Calculations on ordered AlAs₀.₅Sb₀.₅ (R3m, #160) with PBEsol yield an E_f of -0.24 eV per atom.
With PBE, we obtain for the vanadium oxide V₂O₃ (Pnma, #62) an E_f of -2.12 eV per atom. Experiment gives V2O3 (rhombohedral, R-3c) a formation enthalpy of -1219.6 kJ/mol (298 K).
With PBEsol, we obtain for the niobium chromium silicide NbCrSi (P6̄2m, #189) an E_f of -0.56 eV per atom.
With rVV10, we obtain for the titanium molybdenum nitride TiMo₅N₆ (C2/m, #12) (remark: doubtful: it includes the strain energy of another functional's geometry) an E_f of -0.62 eV per atom.
Calculations on V₂Fe₂O₃F₉ (P1, #1) with PBE+U yield an E_f of -2.61 eV per atom.
With PBE+D3(BJ), we obtain for ordered InSe₀.₂₅S₀.₇₅ (P3̄m1, #164) (ordered P3̄m1 structure with 0% unlike-atom pairs) an E_f of -0.57 eV per atom.
With LDA, we obtain for Mn2FeCoNi12 (Pmmm) (remark: doubtful: it includes the strain energy of another functional's geometry) an E_f of -0.01 eV per atom.
With PET-MAD-S 1.6 (machine-learned potential), we obtain for BaCd2CTe (P3m1) an E_f of -0.10 eV per atom.